First-principles data

According to anisotropic Eliashberg theory in r²SCAN, Ca3AgAl3Ge2 (P-62m, No. 189) has a superconducting temperature by anisotropic Eliashberg theory in r2SCAN, with any correction for spin-orbit coupling of 0.0 K.

At the r²SCAN+rVV10 level, a (0 0 1)-oriented surface of BaIrSi (P4/nmm, No. 129) shows a surface energy of 0.30 J/m².

According to r2SCAN, Mn2Co21B6 (Fm-3m, No. 225) has a bulk modulus of 201 GPa.

At the HSE06 level, ilmenite cadmium titanate shows a magnetic moment of 0.00 μB per atom.

At the r2SCAN level, the (120) surface of InAlN2 (Pmc21) shows a surface energy of 1.81 J/m².

At the r2SCAN level, Ti3Ge (Cmcm, No. 63) shows a density of 5.60 g/cm³, an energy above competing phases of 47 meV/atom, a cohesive energy of 4.94 eV/atom and a states at Fermi level of 0.48 per eV per atom.

At the AMSET without the carriers' screening of phonons (r²SCAN's bands fitted to HSE06's, with spin-orbit coupling) level, MgCdZn2Te4 (I-42m, No. 121) shows a share of polar phonons in the pure crystal's scattering of holes at 900 K of 93 %, a ratio of the best axis's peak power factor with holes at 900 K by AMSET to the worst axis's at that doping of 1.0, a peak power factor with holes at 900 K by AMSET along the best axis of 14.8 μW/(cm K²), a conductivity with 10¹⁹ holes per cm³ at 900 K by AMSET of 20 S/cm and a mobility with 10¹⁹ holes per cm³ at 900 K by AMSET of 13 cm²/(V s).

According to r²SCAN+rVV10, Ga2Sb2C4N2H16S7 (C2/c, No. 15) has a volume of 13.4 Å³ per atom.

According to r2SCAN, TiCrAs2 (P-3m1, No. 164) has a bulk modulus of 107 GPa.

According to Meep, on r²SCAN+U with the gap of HSE06, Li3Mn3Ti2O10 (P-1) has a wire-grid extinction ratio at 365 nm of 0.1 dB and a wire-grid transmittance at 365 nm of 96 %.

At the r²SCAN+U level, K2CeMnO4 (P2/m, No. 10) shows a largest atomic moment of 4.29 μB, a magnetisation of 0.00 T and a lead of parallel spins over the best other order of -1 meV per magnetic atom.

According to r²SCAN+rVV10, a (1 1 0)-oriented surface of In3GaBi4 (P-43m, No. 215) has a surface energy of 0.46 J/m².

According to r2SCAN, Mg2OS (Pmmn, No. 59) has a shear modulus of 64 GPa and a Young's modulus of 158 GPa.

According to r²SCAN+U, Mn2V3O8 (C2/m) has a density of 4.55 g/cm³ and an energy above competing phases of 27 meV/atom.

According to r²SCAN+rVV10, RuIn2Sn2 (C2/m, No. 12) has a density of 8.29 g/cm³, an energy above competing phases of 121 meV/atom, a cohesive energy of 3.83 eV/atom and a states at Fermi level of 0.43 per eV per atom.

According to linear response in r²SCAN, Sc2N (R-3m) has an electron-phonon coupling λ of 0.38.

According to r2SCAN, NaSn5 (P-421m, No. 113) has a density of 5.68 g/cm³, an energy above competing phases of 26 meV/atom, a cohesive energy of 2.97 eV/atom and a states at Fermi level of 0.16 per eV per atom.

At the r²SCAN+rVV10 level, MgCdGe2As4 (I-4, No. 82) shows a bulk modulus of 63 GPa.

According to r2SCAN, aluminum vanadate (P3121, No. 152) has a magnetic moment of 0.00 μB per atom.

According to r2SCAN, Nd3CuGa3 (C2/m, No. 12) (remark: 4f levels left out) has a calculated band gap of 0.00 eV.

According to MPB, on r²SCAN with the gap of HSE06, chalcopyrite copper aluminum diselenide has a least pitch of two waveguides at 1550 nm of 1580 nm.

According to AMSET in r²SCAN with spin-orbit coupling, chalcopyrite BeGeP2 (temperature: 300, carriers: holes, doping: 19) has a mobility of holes at 300 K by AMSET of 461 cm²/(V s), a Seebeck coefficient with 10¹⁹ holes per cm³ at 300 K by AMSET of 318 μV/K and a peak power factor with holes at 300 K by AMSET of 44.1 μW/(cm K²).

According to r2SCAN, Hf4CoGa (F-43m, No. 216) has a ratio of the second-greatest to the greatest of the three principal plasma energies of 1, a share of sunlight that a flat surface absorbs of 43 %, a transmittance of daylight through a film 200 nm thick of 0.00 %, a plasmonic quality −ε1/ε2 at 555 nm of 0.00, a reflectance at 555 nm of 51 % and a contrast of the reflectance between polarisations at 555 nm of 0 points.

At the r2SCAN level, DyCo2Ge2 (I4/mmm, No. 139) shows a least Grüneisen parameter of a zone-centre line above 50 cm⁻¹ of 1.39, a highest zone-centre line's Grüneisen parameter of 1.67, a highest zone-centre line's slope with pressure of 4.01 cm⁻¹ per GPa, a highest vibration at Γ, without the longitudinal shift of 298 cm⁻¹, a highest Raman-active line's slope with pressure of 4.01 cm⁻¹ per GPa and a bulk modulus under hydrostatic pressure of 124 GPa.